Computed values

PBE-D3 run on Cu at the Al site of silica chabazite containing 3 Ge finished: binding of N2 = 63.5 kJ/mol, binding of CO2 = 37.4 kJ/mol, density = 1.87 g/cm³, largest sphere that passes = 3.1 Å